First-principles data

Compound	Case	Method	Remark	Change in the anion's energy on relaxing from the neutral's geometry [eV]
gaseous TaCl3(NMe2)	name: trichloro(dimethylamido)tantalum	ωB97M-V//ωB97X-D3(BJ)	a ground state's spin is unsure; spin-contaminated	-0.45
gaseous WCl2Br	name: bromodichlorotungsten	ωB97M-V//ωB97X-D3(BJ)	-	-0.58
gaseous Fe(CO)2	name: dicarbonyliron	ωB97M-V//ωB97X-D3(BJ)	a ground state's spin is unsure; spin-contaminated	-0.11
gaseous CrOCl4	name: tetrachlorooxochromium	ωB97M-V//ωB97X-D3(BJ)	spin-contaminated; not a one-electron transition, so may not be a spectrum's first strong band	-1.03